PBE0 predicts that Mg3Ti2O7 in Cmc21 has a calculated energy band gap of 5.26 eV.
GGA-PBE gives hexagonal molybdenum mononitride in P6$_3$/mmc (+3% (0001) biaxial strain, out-of-plane dimension fixed) a calculated energy band gap of 0.00 eV. Measurements on unstrained MoN (hexagonal, ordered, P63mc) find a band gap of 0 eV (a metal, no gap).
HSE06@PBE gives KLaAu4O8 in I-4 (+2% biaxial strain in the (001) plane) a calculated energy band gap of 3.26 eV.
HSE gives TiO2 in P42/nmc (on the lattice of HfO2) a calculated energy band gap of 3.22 eV. Experiment gives unstrained TiO2 (phase not stated) a band gap of 3.0 eV (298 K).
WC gives fluorite cadmium difluoride in Fm$\bar{3}$m a calculated energy band gap of 3.09 eV. As measured, it has a band gap of 8.0 eV (approximate).
GGA-PBEsol gives rhombohedral Mn$_3$PtN in R$\bar{3}$m (+2% isotropic strain within the (10$\bar{1}$0) plane) a calculated energy band gap of 0.00 eV.
HSE predicts that orthorhombic Sc$_2$InN$_3$ in Immm (under +6.75% shear between [100] and [010]) has a calculated energy band gap of 2.09 eV.
BLYP predicts that orthorhombic HfSi$_2$O$_6$ in C222 has a calculated energy band gap of 4.92 eV.
HSE06@PBE gives trigonal hafnium(IV) carbide in P3m1 a calculated energy band gap of 1.30 eV.
AM05 predicts that hexagonal SrPbP in P$\bar{6}$m2 has a calculated energy band gap of 0.00 eV.
PBE+D3(BJ) gives zinc-blende ZnS (ε_[110] = -0.5%, uniaxial) a calculated energy band gap of 2.16 eV. When unstrained ZnS (sphalerite, F-43m) is measured, the band gap is 3.7 eV (0 K).
r2SCAN+D3(BJ) predicts that tetragonal TlInSSe in P4/mmm has a calculated energy band gap of 0.00 eV.